## orthorhombic Sr₂Rh₅Sb₄ in Fmmm, #69, bismuth substituting for antimony, site fraction 1/12
DFT (r2SCAN) results
substitution energy: 0.84 eV

## rhombohedral AgInSe₂ (silver indium selenide) in R-3m, #166, platinum substituting for indium, site fraction 1/7
DFT (r2SCAN) results
substitution energy: 0.85 eV